formula, symmetry, functional, result
rhombohedral Cu₅Si₂S, R3̄m, r2SCAN meta-GGA, volume 14.3 Å³/atom
orthorhombic SrFeMoO₄, Pmc2₁, r²SCAN+U, net magnetic moment 0.29 μB/atom
orthorhombic CoInO₃, Cmcm, r2SCAN meta-GGA, formation energy -1.48 eV/atom
Fe2OCl4, C2/m, r²SCAN+U+rVV10, formation energy -1.13 eV/atom
monoclinic (SCl₃)(ICl₄), P2₁/c, rev-vdW-DF2, volume 27.6 Å³/atom
La3Nb2Ge2, P4/mmm, r2SCAN meta-GGA, largest atomic moment 0.52 μB; magnetisation 0.00 T; size of the spin polarisation at Fermi level 0.00 %; lead of parallel spins over the best other order -18 meV per magnetic atom
orthorhombic Ni₂GaAlS₅, Pmma, r²SCAN+rVV10, volume 18.1 Å³/atom
Co3B2, Pnnm, r2SCAN meta-GGA, net magnetic moment 0.00 μB/atom
orthorhombic HfZn₃(010), Cmcm, r2SCAN meta-GGA, work function 4.59 eV
tetragonal Sc₂Ta₂N, P4/nmm, r2SCAN meta-GGA, formation energy -0.74 eV/atom
tetragonal W₄Fe₂Ge, I4/mmm, r2SCAN meta-GGA, density 14.98 g/cm³; energy above competing phases 57 meV/atom; cohesive energy 6.41 eV/atom; states at Fermi level 0.47 per eV per atom
CaIr5Si3, P21/m, r2SCAN meta-GGA, density 13.25 g/cm³; energy above competing phases 17 meV/atom; cohesive energy 6.55 eV/atom; states at Fermi level 0.34 per eV per atom
tetragonal ZnGaAlSe₄, I4̄, r²SCAN+rVV10, formation energy -0.87 eV/atom
orthorhombic Co₂Ru₅, Cmcm, r2SCAN meta-GGA, formation energy 0.03 eV/atom
trigonal Co₂B₂O₃Se₃, P3̄c1, r²SCAN+rVV10, density 4.51 g/cm³; energy above competing phases 326 meV/atom; cohesive energy 5.06 eV/atom; states at Fermi level 0.41 per eV per atom
orthorhombic Ti₃Nb₂Sb, C222, r2SCAN meta-GGA, formation energy -0.29 eV/atom